Simulation summary

According to RPBE on r²SCAN geometries, Nb migration by the vacancy mechanism in IrAl (Pm-3m) (on Al's site, paired with a vacancy of Al) (remark: not checked against measurements; activation energies built on it missed their lab check) has an E_m (3D) of 3.23 eV and an E_saddle,max (solute hops) − E_min (solute–vacancy pair) of 3.23 eV. At the r2SCAN level, diffusion of the interstitial N along the coincidence interface of RhAl(110) with O-terminated α-quartz SiO2(0001) (10:6 coincidence cell, rotation angle 0°, SiO₂ strained by 0.9% and -1.1%) (remark: this method missed its lab check; an idealized interface; metastable, as the host can rebuild around the defect) shows an E_m along [001] of 2.22 eV, an E_m along [11̄0] of 2.17 eV, an excess migration barrier over bulk for the easiest direction of 1.94 eV and a migration barrier in the easiest direction minus the bulk's, plus the segregation energy of -1.29 eV. At the RPBE on r²SCAN geometries level, Cd diffusing interstitially in divanadium nitride (P3̄1m) (remark: not checked against measurements) shows a barrier to migration parallel to the (001) plane of 1.81 eV, an E_m (3D) of 2.61 eV and a highest saddle-point energy along the Cd diffusion path relative to bulk Cd of 9.24 eV. At the PBEsol on r²SCAN geometries level, Ir diffusing by the vacancy mechanism in niobium nitride (P6̄m2) (N-site substitutional–vacancy pair, vacancy also on the N site) (remark: not checked against measurements; activation energies built on it missed their lab check) shows a barrier to migration parallel to the (001) plane of 3.23 eV, an upper-bound activation energy for migration in three dimensions of 4.10 eV and an E_saddle,max (solute hops) − E_min (solute–vacancy pair) of 3.23 eV. At the PBEsol on r²SCAN geometries level, Li diffusing by the vacancy mechanism in rhenium (P6₃/mmc) (Re-site substitutional–vacancy pair, vacancy also on the Re site) (remark: not checked against measurements) shows an E_m (3D) of 1.71 eV, an E_saddle,max (solute hops) − E_min (solute–vacancy pair) of 0.88 eV and a solute–vacancy binding energy (positive = attractive) of 0.15 eV. At the r2SCAN level, diffusion of the pair of substitutional W and a vacancy on Cu sites along the (211) twin boundary in θ-CuAl2 (remark: not checked against measurements; the defect's lowest form includes an antisite, and might come apart; a path might leave an antisite behind; may depend on the cell's width; a lower path may exist) shows an E_m along [011̄] of 1.91 eV, an in-plane diffusion barrier normal to [011̄] of 1.91 eV, an excess migration barrier over bulk for the easiest direction of 0.89 eV and a migration barrier in the easiest direction minus the bulk's, plus the segregation energy of -0.16 eV. According to PBEsol, Be-vacancy-assisted migration of Be-site Ca in wurtzite beryllium oxide (path: the lowest for long-range travel within one plane, charge -2) (remark: not checked against measurements) has a diffusion barrier of 2.04 eV. At the r2SCAN level, Sn diffusing by the vacancy mechanism in niobium diboride (P6/mmm) (Nb-site substitutional–vacancy pair, vacancy also on the Nb site) (remark: not checked against measurements; the ideal crystal is unstable in this method; activation energies built on it missed their lab check) shows a barrier to migration parallel to the (001) plane of 4.85 eV, an upper-bound activation energy for migration in three dimensions of 8.10 eV and an E_saddle,max (solute hops) − E_min (solute–vacancy pair) of 0.83 eV. At the RPBE on r²SCAN geometries level, Os diffusing interstitially in vanadium aluminum carbide (P6₃/mmc) (remark: not checked against measurements) shows a barrier to migration parallel to the (001) plane of 0.57 eV, an upper-bound activation energy for migration in three dimensions of 5.73 eV and a highest saddle-point energy along the Os diffusion path relative to bulk Os of 3.78 eV. According to PBEsol, Ru diffusing interstitially in rhombohedral lanthanum aluminate (R3̄c) (path: the lowest for long-range travel, charge +1) (remark: an unconfirmed saddle; not checked against measurements) has a diffusion barrier of 2.32 eV. According to r2SCAN, Pd diffusing interstitially in dititanium nitride (P4₂/mnm) (remark: not checked against measurements) has an E_m along [001] of 0.54 eV, an E_m (3D) of 2.40 eV and a highest saddle-point energy along the Pd diffusion path relative to bulk Pd of 4.30 eV. At the PBEsol on r²SCAN geometries level, vanadium diffusing by the vacancy mechanism in tungsten disilicide (I4/mmm) (W-site substitutional–vacancy pair, vacancy also on the W site) (remark: not checked against measurements; an upper bound; activation energies built on it missed their lab check) shows a barrier to migration parallel to the (001) plane of 6.82 eV, an upper-bound activation energy for migration in three dimensions of 9.19 eV and an E_saddle,max (solute hops) − E_min (solute–vacancy pair) of 6.06 eV.